Simulation summary

- Si3N4 film on the Si(001) substrate, Si atom (bonded to 4 N at 1.70 to 1.78 Å; 3.1 Å from the defect's centre; 1.6 Å into the amorphous Si3N4 from the interface) at interstitial H (charge +1; 1.5 Å into the amorphous Si3N4 from the interface) in a stack: r²SCAN ΔSCF on HSE06 geometries (remark: atoms' shifts narrowly missed their lab check; one small model of the interface; the frozen core made Si's shifts 12% too large in test molecules; includes this model's interface dipole) Si 2p core-level binding-energy shift ΔE_B from the average peak position inside the pristine silicon 2.86 eV
- partially F-substituted Si(100)-(2×1) with one OH and one H per dimer and all OH on the same side of the row, 3.4 OH nm⁻² exchanged for F, periodic surface cell, 1.18 nm² in area: r²SCAN+rVV10 (remark: this method missed its lab check on level shifts) E_vac(modified) − E_vac(unmodified), each relative to the potential deep in the slab 1.05 eV
- the reaction Al(CH3)2(Cp)* → Al(CH3)2* + (Cp)* on Al/Ni-terminated NiAl(110): harmonic transition-state theory on optB88-vdW//rev-vdW-DF2 (remark: the same calculation in rev-vdW-DF2 missed its lab check on barriers; no saddle was found on the path) common logarithm of the rate constant of the back reaction in s⁻¹ per site, at 300 °C and unit coverages 10.0, log10 of the reaction probability per incident gas molecule at 300 °C 0.0
- amorphous indium gallium zinc oxide with an atomic ratio of In:Ga:Zn = 2:3:1, In atom (neighbours O at 2.09, 2.12, 2.18, 2.19 and 2.26 Å; nearest metal Ga at 3.09 Å; 4.0 Å from the defect) at an O vacancy (charge +1; the missing O was bonded to 1 In, 2 Ga and 1 Zn; nearest metals Ga at 1.8 Å, Ga at 2.3 Å, In at 2.3 Å, Zn at 2.8 Å and Ga at 3.4 Å): HSE06 on r²SCAN geometries (remark: a learned potential made the glass; this form is never the stable one in HSE06) s-orbital spin population in the atom's PAW sphere 0.002 electrons, on-site p spin magnetisation within the PAW radius 0.000 electrons, on-site d spin population (PAW sphere) 0.000 electrons
- MoC [P-6m2], slip by 1/3[2-1-10] on (01-11): PBEsol on r²SCAN geometries (remark: not checked against measurements) γ_us (normal relaxation only) 3072 mJ/m²
- gas-phase dissociative ionization e⁻ + Ta(NtBu)Br2 → TaBr2 + NtBu⁺ (rearranged) + 2 e⁻: r²SCAN-D4//ωB97X-D3(BJ) (remark: not checked against measurements; a ground state's spin is unsure) reaction threshold energy from thermochemistry at 0 K 12.02 eV
- the gas-phase dissociation AlH(SiMe3) → Al(SiMe3) + H: B2GP-PLYP-D3(BJ)//ωB97X-D3(BJ) (remark: not checked against measurements) BDE at 0 K 2.28 eV
- adsorbed CH3CHCH2 on Si-terminated TaSi2(10-12): rev-vdW-DF2 ΔZPVE on adsorption 0.03 eV, total net Bader charge summed over the adsorbate atoms -1.21 e, ΔWF on adsorption, 1.53 nm² per adsorbate -0.38 eV, maximum harmonic vibrational wavenumber of the adsorbate 2998 cm-1
- monoclinic P21/c Hf0.5Zr0.5O2 with 3.12% cation-site Ca doping and 1.56% of O sites vacant for charge compensation, in-plane cell vectors of the polar phase's (001) plane scaled by 0% biaxial strain, own orientation of lowest energy, one special quasi-random Zr16Hf15CaO63 cell: r²SCAN+rVV10 effective coordination number of oxygen 3.4, average length of bonds to O 2.133 Å
- the reaction CH3CH2CHCH2* → CH3CHCHCH2* + H* on Ru(10-15): optB88-vdW//rev-vdW-DF2 (remark: the same calculation in rev-vdW-DF2 missed its lab check) activation energy from the adsorbed reactant 0.19 eV, transition-state energy referenced to the vapor-phase reactant -1.73 eV
- the aqueous cleavage of the Zn-O bond of Zn(OH)(H2O)2-OZn(OH)(H2O)2 (a cluster model of an oxide of In, Ga, Zn or Sn, such as IGZO or ITO) by HF2⁻ with NH4⁺, 3 further explicit waters, etchant at 1 mol/L, its parts already together, a path on which the metal first binds the new group: ωB97M-V/SMD//B3LYP-D4 (remark: this method missed its lab check; the metal has fewer neighbors than in many solids, so may react far more easily than its film; the metal may hold too few waters; ωB97M-V's barriers on metals are below measured ones; forms with a further bridge, which can be much lower, were left out) ΔE‡_elec(gas) contribution to ΔG‡ (25 °C) 33.6 kJ/mol, contribution of implicit solvation to the free energy of activation at 25 °C 2.6 kJ/mol, zero-point correction to the Gibbs free energy barrier at 25 °C -0.9 kJ/mol, thermal contribution to the activation enthalpy (excluding zero-point energy) at 25 °C -2.5 kJ/mol, −TΔS‡ at 25 °C 5.2 kJ/mol
- Al1 As1, aluminum-on-arsenic antisite defect (Al_As), most stable configuration of each charge state: DD-r²SCAN (remark: not checked against measurements) algebraically smallest eigenvalue of P_ij, the elastic dipole tensor, in the 0 charge state (positive if the crystal expands) 2.8 eV, intermediate eigenvalue of the elastic dipole tensor in charge state 0 (positive for lattice expansion) 3.8 eV, maximum eigenvalue of the elastic dipole tensor P_ij for q = 0 (positive = expansive) 8.8 eV
- the aqueous oxidation of the Si-Ge bond of SiH2(OH)-GeH3 (a cluster model of SiGe) by HO2⁻, 3 further explicit waters, etchant at 1 mol/L, multistep oxidation: ωB97M-V/SMD//B3LYP-D4 (remark: this method missed its lab check) reactant-complex free energy at 25 °C, referenced to the free reactants -12.5 kJ/mol, Gibbs free energy change at 25 °C from the separated reactants to transition state 1 (Si-O bond-forming step) 20.8 kJ/mol, Gibbs free energy change for forming the intermediate adduct from the separated reactants at 25 °C -6.7 kJ/mol, TS2 free energy at 25 °C referenced to infinitely separated reactants (Ge-O bond making, Si-Ge and O-O bond breaking, H transfer) 15.7 kJ/mol, relative Gibbs energy of the post-reaction complex (25 °C, separated reactants as zero) -458.2 kJ/mol
- ferroelectric orthorhombic (Pca2_1) HfO2 with 1.56% uncompensated oxygen vacancies (per O site), zero stress, Hf32O63 supercell, lowest-energy unconstrained polarization switching path found for 32 formula units: r²SCAN (remark: not checked against measurements; a path that begins at a vacancy wasn't tried) switching barrier E_b 65.3 meV per formula unit
- oxidative attack of H2O2 on the Si–Si bond of SiH2(SiH3)–SiH3 (a cluster representing silicon) in water, with 3 more explicit water molecules and 1 mol dm⁻³ etchant, oxidation in more than one step, not the most favourable route found: DLPNO-CCSD(T)/CBS//B3LYP-D4 plus ωB97M-V/SMD solvation (remark: this method missed its lab check) Gibbs free energy barrier at 25 °C (largest rise from the reactants or any preceding minimum) 143.0 kJ/mol
- BaZrO3 perovskite, (110) film at +2% biaxial strain, space group Ibam: r²SCAN+rVV10 (remark: not checked against measurements) strain energy with respect to the stress-free structure 56.8 meV per formula unit, avg. in-plane stress (tensile +, compressive −) 6.1 GPa